DFT results

With harmonic transition-state theory on optB88-vdW//rev-vdW-DF2, we obtain for CH₃CH₂OH(ads) → CH₃CH₂O(ads) + H(ads) on Mo(110) at a Br precoverage of 5.3 nm⁻² (simulation cell of 1.12 nm² in the surface plane) (remark: the same calculation in rev-vdW-DF2 missed its lab check on clean surfaces' barriers; the layer rearranges into a higher form than its reference, and a lower one may exist; any barrier to entering the layer is left out) a log10 of the reaction probability per collision from the gas (300 °C, if the layer doesn't block it) of -0.5.
With harmonic transition-state theory on optB88-vdW//rev-vdW-DF2, we obtain for the reaction Ru(acac)3* → Ru(CH3C(O)CHC(CH2)O)(acac)2* + H* on Ru(0001) precovered with 12.6 Si per nm² (1.59 nm² cell, acac: acetylacetonate) (remark: the same calculation in rev-vdW-DF2 missed its lab check on clean surfaces' barriers; the layer has a lower arrangement that the search missed; the barrier may be far too high, as the path may not begin at the reactant's lowest pose; the surface itself rearranges; the layer rearranges into a lower form than its reference; the search may have missed a lower arrangement of the layer; only an estimate, as no saddle converged; may be too fast, as any rise to the separated fragments isn't counted) a log10 of the reaction probability per collision from the gas (300 °C) of -2.1.